{"compound": "hydroxylated monoclinic HfO2(-111), with 2.3 terminal OH and 2.3 bridging OH per nm²", "system": "surface Hf atom (bonded to 7 O; 1.5 Å below the adsorbate-free surface's top heavy atom) beside intact adsorbed O3, coverage 0.76 per nm²", "method": "HSE06 ΔSCF on r2SCAN+rVV10 geometries", "remark": "its lab check passed, but had no case like this; its calibration, in a metal, may not carry over; less sure for a transition metal in a compound", "core-level Hf 4f7/2 binding energy (from the vacuum level of the adsorbate-free surface, calibrated to one measured line) [eV]": 21.66}
{"compound": "α-cristobalite SiO₂(101) surface with 4.9 single silanol groups per nm²", "system": "Hf atom (in a molecule with no bond to the surface; bonded to 3 N and 5 C) of intact adsorbed HfCp(NMe2)3, coverage 0.61 per nm²", "method": "r2SCAN ΔSCF on r2SCAN+rVV10 geometries", "remark": "its lab check passed, but had no case like this; its calibration, in a metal, may not carry over; less sure for a transition metal in a compound", "core-level Hf 4f7/2 binding energy (from the vacuum level of the adsorbate-free surface, calibrated to one measured line) [eV]": 21.22}
{"compound": "H/Si(111) (1 ML, one H on each top Si)", "system": "Hf atom (in C9H24HfN3; bonded to 3 N, and to Si of the surface) of the adsorbed product of the step Si-H* + Hf(NEtMe)4 → Si-Hf(NEtMe)3* + HNEtMe, coverage 0.87 per nm²", "method": "HSE06 ΔSCF on r2SCAN+rVV10 geometries", "remark": "its lab check passed, but had no case like this; its calibration, in a metal, may not carry over; the product may have lower forms; less sure for a transition metal in a compound", "core-level Hf 4f7/2 binding energy (from the vacuum level of the adsorbate-free surface, calibrated to one measured line) [eV]": 20.24}
{"compound": "gaseous tetrakis(dimethylamido)hafnium (Hf(NMe2)4)", "system": "Hf atom (bonded to 4 N), isolated molecule", "method": "HSE06 ΔSCF on r2SCAN+rVV10 geometries", "remark": "its lab check passed, but lacked some of these elements; its calibration, in a metal, may not carry over; less sure for a transition metal in a compound", "core-level Hf 4f7/2 binding energy (from the vacuum level, calibrated to one measured line) [eV]": 20.19}
{"compound": "pristine tungsten (110) substrate", "system": "Hf atom (bonded to 4 I, and to 4 W of the surface) of intact adsorbed HfI4, coverage 0.88 per nm²", "method": "r2SCAN ΔSCF on r2SCAN+rVV10 geometries", "remark": "its lab check passed, but had no case like this; partly dissociated, with a bond stretched by over 18%; its calibration, in a metal, may not carry over; less sure for a transition metal in a compound", "core-level Hf 4f7/2 binding energy (from the Fermi level, calibrated to one measured line) [eV]": 15.01}
{"compound": "bare Cu(111)", "system": "Hf atom (in Cl3Hf; bonded to 3 Cl, and to Cu of the surface) of the adsorbed product of the step HfCl4 → HfCl3* + Cl*, coverage 1.14 per nm²", "method": "RPBE ΔSCF on r2SCAN+rVV10 geometries", "remark": "its lab check passed, but had no case like this; its calibration, in a metal, may not carry over; the product may have lower forms; less sure for a transition metal in a compound", "core-level Hf 4f7/2 binding energy (from the Fermi level, calibrated to one measured line) [eV]": 15.96}
{"compound": "AlN(10-10), with one NH2 on each top Al and one H on each top N", "system": "Hf atom (bonded to 4 Cl, and to 2 N of the surface) of intact adsorbed HfCl4, coverage 1.08 per nm²", "method": "r2SCAN ΔSCF on r2SCAN+rVV10 geometries", "remark": "its lab check passed, but had no case like this; its calibration, in a metal, may not carry over; less sure for a transition metal in a compound", "core-level Hf 4f7/2 binding energy (from the vacuum level of the adsorbate-free surface, calibrated to one measured line) [eV]": 21.04}
{"compound": "hydroxylated hexagonal La₂O₃(0001) (10.0 OH/nm²)", "system": "Hf atom (in C6H16HfN2; bonded to 2 N, and to 3 O of the surface) of the adsorbed product of the step O-H* + O-Hf(NEtMe)3* → (O)2Hf(NEtMe)2* + HNEtMe (earlier: Hf(NEtMe)4 binds at O-H and loses NEtMe as HNEtMe), coverage 0.83 per nm²", "method": "HSE06 ΔSCF on r2SCAN+rVV10 geometries", "remark": "its lab check passed, but had no case like this; one of several forms of this termination; the surface is metastable, as it has a lower form; its calibration, in a metal, may not carry over; the product may have lower forms; a little less sure, as it converged slowly; less sure for a transition metal in a compound", "core-level Hf 4f7/2 binding energy (from the vacuum level of the adsorbate-free surface, calibrated to one measured line) [eV]": 18.45}
{"compound": "bare β-Si3N4(0001)", "system": "Hf atom (bonded to 9 N of the surface) of the adsorbed product of the step HfCl3* → HfCl2* + Cl* (earlier: HfCl4 dissociates at its bond to Cl), coverage 0.67 per nm²", "method": "HSE06 ΔSCF on r2SCAN+rVV10 geometries", "remark": "its lab check passed, but had no case like this; the surface is metastable, as it has a lower form; its calibration, in a metal, may not carry over; the product may have lower forms; less sure, as electrons probably drifted into a level that the hole pulls down; less sure for a transition metal in a compound", "core-level Hf 4f7/2 binding energy (from the vacuum level of the adsorbate-free surface, calibrated to one measured line) [eV]": 22.21}
{"compound": "amorphous Al2O3 with 7.2 F per nm²", "system": "Hf atom (bonded to 4 Cl, and to F and O of the surface) of intact adsorbed HfCl4, coverage 0.90 per nm²", "method": "PBEsol ΔSCF on r2SCAN+rVV10 geometries", "remark": "its lab check passed, but had no case like this; one small patch, and a learned potential made the glass; the surface is metastable, as it has a lower form; its calibration, in a metal, may not carry over; at best metastable, as a reacted form is lower; less sure for a transition metal in a compound", "core-level Hf 4f7/2 binding energy (from the vacuum level of the adsorbate-free surface, calibrated to one measured line) [eV]": 22.86}
{"compound": "zinc-blende ZnS(110), with one H2S for each top Zn, a third of them split into SH and H", "system": "Hf atom (in Cl3Hf; bonded to 3 Cl, and to 3 S of the surface) of the adsorbed product of the step S-H* + HfCl4 → S-HfCl3* + HCl, coverage 0.82 per nm²", "method": "r2SCAN ΔSCF on r2SCAN+rVV10 geometries", "remark": "its lab check passed, but had no case like this; the surface is metastable, as it has a lower form; its calibration, in a metal, may not carry over; the product may have lower forms; less sure, as electrons probably drifted into a level that the hole pulls down; less sure for a transition metal in a compound", "core-level Hf 4f7/2 binding energy (from the vacuum level of the adsorbate-free surface, calibrated to one measured line) [eV]": 21.91}
{"compound": "gaseous tetraethoxohafnium (Hf(OEt)4)", "system": "Hf atom (bonded to 4 O), isolated molecule", "method": "PBEsol ΔSCF on r2SCAN+rVV10 geometries", "remark": "its lab check passed, but lacked some of these elements; its calibration, in a metal, may not carry over; less sure for a transition metal in a compound", "core-level Hf 4f7/2 binding energy (from the vacuum level, calibrated to one measured line) [eV]": 21.03}
{"compound": "(111)-oriented TiN with one NH on every N site of the next growth layer", "system": "Hf atom (in C6H18HfN3; bonded to 3 N, and to 3 N of the surface) of the adsorbed product of the step N-H* + Hf(NMe2)4 → N-Hf(NMe2)3* + HNMe2, coverage 1.08 per nm²", "method": "r2SCAN ΔSCF on r2SCAN+rVV10 geometries", "remark": "its lab check passed, but had no case like this; an idealized termination; its calibration, in a metal, may not carry over; the product may have lower forms; less sure for a transition metal in a compound", "core-level Hf 4f7/2 binding energy (from the Fermi level, calibrated to one measured line) [eV]": 15.65}
{"compound": "gaseous hafnium tetrafluoride (HfF4)", "system": "Hf atom (bonded to 4 F), isolated molecule", "method": "PBEsol ΔSCF on r2SCAN+rVV10 geometries", "remark": "its lab check passed, but lacked some of these elements; its calibration, in a metal, may not carry over; less sure for a transition metal in a compound", "core-level Hf 4f7/2 binding energy (from the vacuum level, calibrated to one measured line) [eV]": 24.86}